Crystal  System  Theory  Remark  log10(reaction probability per collision from the gas) at 300 °C, site blocking by the layer ignored
the reaction CH3CH2OH* → CH3CHOH* + H* on Ru(0001) precovered with 5.9 Cl per nm²  1.02 nm² cell  harmonic transition-state theory on optB88-vdW//rev-vdW-DF2  the same calculation in rev-vdW-DF2 missed its lab check on clean surfaces' barriers; any barrier to entering the layer is left out  -3.1
decomposition of surface-bound HCOOH to surface-bound CHOH and O on Mo(110) with 7.1 coadsorbed CO per nm²  1.12 nm² cell  harmonic transition-state theory on r2SCAN+rVV10//rev-vdW-DF2  the same calculation in rev-vdW-DF2 missed its lab check on clean surfaces' barriers; the barrier may be far too high, as the top wasn't joined to the reactant; any barrier to entering the layer is left out; no saddle, as the path falls straight to the products  0.0
the reaction CH3CH2I* → C2H5* + I* on Ir(111) precovered with 11.6 F per nm²  1.03 nm² cell  harmonic transition-state theory on optB88-vdW//rev-vdW-DF2  the same calculation in rev-vdW-DF2 missed its lab check on clean surfaces' barriers; any barrier to entering the layer is left out  0.0
the reaction HCOOH* → HCOO* + H* on Rh(111) precovered with 1.3 hfac per nm²  1.57 nm² cell, hfac: hexafluoroacetylacetonate  harmonic transition-state theory on RPBE//rev-vdW-DF2  any barrier to entering the layer is left out  -7.5